First-principles data

r2SCAN meta-GGA gives near-interfacial H_i defect in an a-Al2O3/a-In3GaZn2O8 stack (z = 2.1 Å into a-In3GaZn2O8 (z = 0 at interface 1), nearest bonded atoms 1 O at q = +1, 1 In and 1 Zn at q = -1) (remark: one site in one model; shallow levels aren't counted; includes a wider rearrangement of the stack) a stable charge across the gap of amorphous In3GaZn2O8 of 1 e.
TASK predicts that interstitial H near the interface of amorphous HfO2 on amorphous In3GaZn2O8 (7.0 Å into the amorphous In3GaZn2O8 from interface 2, bonded to 1 O at charge +1, bonded to 2 In at charge -1) (remark: one site in one model; shallow levels aren't counted) has a stable charge across the gap of amorphous In3GaZn2O8 of 1 e.